DFT results

* ZnP (space group Pbca): r²SCAN shifted to the HSE06 gap index of refraction for a-polarized light (589 nm) 4.42, refractive index at 589 nm for light polarized along b 3.98, refractive index along the c axis at 589 nm 4.12
* Cr3 Mn3 O16 Sb2 (space group Cm): r²SCAN+U band gap pressure coefficient -15.0 meV/GPa, calculated band gap volume deformation potential 2.10 eV, calculated rate of change of the minimum vertical gap with the natural logarithm of volume -0.10 eV, fractional change in magnetic moment per fractional change in volume 0.40, bulk modulus (K) 140 GPa
* silver magnesium molybdenum oxide Ag$_6$MgMo$_{10}$O$_{33}$ (space group P1): r²SCAN+U E$_{form}$ -1.65 eV/atom
* manganese palladium germanide Mn$_5$Pd$_6$Ge (space group C2/m): r2SCAN number of 4p electrons per germanium atom in filled states 3.1, E$_F$-referenced center of mass of the occupied Ge 4p partial DOS -4.04 eV
* Br2 Cu3 F6 Re1 (space group C2/m): r2SCAN magnetic moment per atom 0.17 Bohr magnetons per atom
* MnIn5 (space group I4/mcm): r2SCAN (remark: metallic, and in good metals electrons carry most of the heat) K/μ 2.93, P-wave velocity V$_P$ 3.06 km s⁻¹, transverse acoustic velocity 1.48 km s⁻¹, Debye sound velocity v$_D$ 1.67 km s⁻¹, Debye temperature 172 K, κ$_L$,min 0.40 W/mK
* intermetallic Sc$_3$Pd$_2$Zn$_4$ (space group C2/m): r2SCAN DOS at the Fermi level 0.62 per eV per atom
* intermetallic MgRh$_8$ (space group I4/mmm): r2SCAN magnetic moment per atom 0.36 Bohr magnetons per atom
* B1 Bi1 Hf2 (space group R$\bar{3}$m): r2SCAN interband ε$_2$ at 3 eV 14, interband ε$_2$ at 5 eV 11
* Ca4MnN4 (space group P-1): r2SCAN elastic stiffness constant C$_{44}$ 45.9 GPa, elastic stiffness constant C$_{55}$ 41.3 GPa, elastic stiffness constant C$_{66}$ 52.3 GPa, elastic stiffness constant C$_{14}$ -5.2 GPa, elastic stiffness constant C$_{15}$ 5.4 GPa, elastic stiffness constant C$_{16}$ -14.7 GPa
* Cu2MoSe4 (space group P-42m): r²SCAN with spin–orbit coupling valence-band split-off energy 0.10 eV, energy separation of the spin-split valence bands 5 meV, spin-splitting coefficient α$_{VB}$ 0.11 eV Å, conduction-band spin splitting 0.00 meV, coefficient α of the linear-in-k spin splitting in the conduction band 0.09 eV Å
* cesium sodium telluride CsNa$_2$Te$_2$ (space group P2$_1$/m): r²SCAN+rVV10 reflectivity (450 nm) 21 %, reflectivity (550 nm) 16 %, reflectivity (633 nm) 13 %, reflectivity (650 nm) 13 %
* chromium(II) bromide (space group C2/m): r²SCAN+U+rVV10 effective electron mass at 25° to the ab-plane normal 3.8 m0, electron effective mass m$_e$* along the b direction 6.1 m0
* Al1 Ba2 P1 Si1 (space group P2$_1$/m): r²SCAN+rVV10 average QTAIM atomic volume of Ba 30.5 Å³, average QTAIM atomic volume of Al 13.3 Å³, average QTAIM atomic volume of Si 48.9 Å³, average QTAIM atomic volume of P 37.6 Å³
* rubidium niobium sulfide Rb$_3$NbS$_4$ (space group Pnma): r²SCAN with spin–orbit coupling energy separation of the spin-split valence bands 0.00 meV, spin-splitting coefficient α$_{VB}$ 0.00 eV Å, conduction-band spin splitting 0.00 meV, coefficient α of the linear-in-k spin splitting in the conduction band 0.00 eV Å
* La3Ru2Zn (space group P4/mmm): r2SCAN DOS at the Fermi level 0.78 per eV per atom